Calculations on SnSi4C3Ge2 (Imm2, No. 44) (-0.5% equibiaxial strain in (100)) with r2SCAN+rVV10 yield an electronic density of states near the Fermi level (within about 0.2 eV) of 0.144 states/eV per atom, an energy difference ΔE with respect to the unstrained lattice of 0.371 meV per atom and an average in-plane stress (σ_xx + σ_yy)/2 (tensile > 0) of -0.679 GPa.
With OFR2, we obtain for Fe3Al2 (Fdd2, No. 43) (-2.4% equibiaxial strain in (010)) (remark: doubtful: the average over energy may be far from the value at the Fermi level itself, and can even change the other way) an electronic density of states near the Fermi level (within about 0.2 eV) of 0.617 states/eV per atom.